DFT results

A15 Nb3Al in Pm-3n
functional: r2SCAN
magnetic moment: 0.00 Bohr magnetons per atom

Sc2TeSe2 in Immm, no. 71
functional: r2SCAN+rVV10
formation energy from the elements: -1.76 eV/atom

Zr2RuGa3 in P63/mmc, (10-11) surface
functional: r2SCAN
surface formation energy: 1.75 J m-2

barium divanadate in P-1, no. 2
functional: r2SCAN
bulk elastic modulus: 47 GPa